DFT results

r2SCAN+rVV10 gives one Mo atom on free-standing monolayer 1H-MoS2 with O in place of one S of the upper face (where it lands from above, in a periodic sheet of 81 atoms) an E$_{HOMO}$ − E$_{vac}$ (atom side) of -4.87 eV and a lowest unoccupied level relative to vacuum on the atom side of -4.25 eV.
r2SCAN+rVV10 predicts that single Ti atom on S-deficient freestanding monolayer 1T-PtS$_2$, one S atom removed from the top surface (at the site where it settles coming from above, 47 atoms per repeat unit of the sheet) has an E$_{HOMO}$ − E$_{vac}$ (atom side) of -6.11 eV and a lowest unoccupied level relative to vacuum on the atom side of -4.50 eV.
r2SCAN+rVV10 gives one Sn atom on free-standing monolayer 1H-WS2 with O in place of one S of the upper face (where it lands from above, in a periodic sheet of 81 atoms) an E$_{HOMO}$ − E$_{vac}$ (atom side) of -4.31 eV and a lowest unoccupied level relative to vacuum on the atom side of -3.97 eV.
r2SCAN+rVV10 gives one Ta atom on free-standing monolayer 1H-WS2 with two S vacancies, one in each face and as close as they can be (where it lands, in a periodic sheet of 79 atoms) an E$_{HOMO}$ − E$_{vac}$ (atom side) of -4.68 eV and a lowest unoccupied level relative to vacuum on the atom side of -4.21 eV.
r2SCAN+rVV10 gives one Ru atom on free-standing monolayer h-BN with a single B vacancy (where it lands, in a periodic sheet of 71 atoms) an E$_{HOMO}$ − E$_{vac}$ (atom side) of -4.39 eV and a lowest unoccupied level relative to vacuum on the atom side of -3.42 eV.
HSE06+rVV10 on r2SCAN+rVV10 geometries gives one Cu atom on suspended single-layer 1T-HfSe$_2$ with a closest-spaced pair of V_Se, one per face (initial adsorption site, periodic layer of 46 atoms per supercell) an E$_{HOMO}$ − E$_{vac}$ (atom side) of -4.92 eV and a lowest unoccupied level relative to vacuum on the atom side of -4.67 eV.
r2SCAN+rVV10 predicts that single In atom on suspended h-BN monolayer with a tetravacancy centred on one N whose 6 edge atoms are substituted by O (initial adsorption site, periodic layer of 68 atoms per supercell) has an E$_{HOMO}$ − E$_{vac}$ (atom side) of -2.50 eV and a lowest unoccupied level relative to vacuum on the atom side of -1.82 eV.
HSE06+rVV10 on r2SCAN+rVV10 geometries gives one Pt atom on free-standing monolayer 1T-SnS2 with one S vacancy in the upper face (where it lands from above, in a periodic sheet of 47 atoms) an E$_{HOMO}$ − E$_{vac}$ (atom side) of -7.31 eV and a lowest unoccupied level relative to vacuum on the atom side of -4.76 eV.
HSE06+rVV10 on r2SCAN+rVV10 geometries predicts that single Fe atom on freestanding 1H-WS$_2$ monolayer with one S vacancy in the top S layer (at the site where it settles coming from above, 80 atoms per repeat unit of the sheet) has an E$_{HOMO}$ − E$_{vac}$ (atom side) of -5.81 eV and a lowest unoccupied level relative to vacuum on the atom side of -4.01 eV.
HSE06+rVV10 on r2SCAN+rVV10 geometries gives one Pd atom on free-standing monolayer 1H-WSe2 with two neighbouring Se vacancies in the upper face (where it lands from above, in a periodic sheet of 79 atoms) an E$_{HOMO}$ − E$_{vac}$ (atom side) of -5.51 eV and a lowest unoccupied level relative to vacuum on the atom side of -3.92 eV.
r2SCAN+rVV10 gives one Mn atom on free-standing pristine monolayer h-BN (where it lands, in a periodic sheet of 72 atoms) an E$_{HOMO}$ − E$_{vac}$ (atom side) of -4.47 eV and a lowest unoccupied level relative to vacuum on the atom side of -2.68 eV.
r2SCAN+rVV10 gives free-standing monolayer 1H-MoS$_2$ with a 21.8°, S-S-bonded 5-7 tilt boundary and one adsorbed Nb atom (initial adsorption site, periodic layer of 120 atoms per supercell) (remark: the cell has a second, opposite boundary) an E$_{HOMO}$ − E$_{vac}$ (atom side) of -5.64 eV and a lowest unoccupied level relative to vacuum on the atom side of -5.51 eV.
HSE06+rVV10 on r2SCAN+rVV10 geometries gives single Fe atom on suspended h-BN monolayer with a tetravacancy centred on one N whose 6 edge atoms are substituted by O (initial adsorption site, periodic layer of 68 atoms per supercell) an E$_{HOMO}$ − E$_{vac}$ (atom side) of -3.86 eV and a lowest unoccupied level relative to vacuum on the atom side of -1.49 eV.
r2SCAN+rVV10 gives free-standing monolayer 1T-ZrS2 with two S vacancies, one in each face and as close as they can be (sheet supercell, N$_{atoms}$ = 46) (remark: the spin state depends on the k-mesh) a highest occupied level relative to vacuum of -5.22 eV and an E$_{LUMO}$ − E$_{vac}$ of -5.12 eV.
r2SCAN+rVV10 gives one Rh atom on free-standing monolayer 1H-MoSe2 with a vacancy of one Mo and all its six Se neighbours (where it lands, in a periodic sheet of 74 atoms) an E$_{HOMO}$ − E$_{vac}$ (atom side) of -5.26 eV and a lowest unoccupied level relative to vacuum on the atom side of -4.97 eV.
r2SCAN+rVV10 gives one W atom on suspended single-layer 1T-HfS$_2$ with a closest-spaced pair of V_S, one per face (initial adsorption site, periodic layer of 46 atoms per supercell) (remark: the spin state depends on the k-mesh) an E$_{HOMO}$ − E$_{vac}$ (atom side) of -5.00 eV and a lowest unoccupied level relative to vacuum on the atom side of -4.80 eV.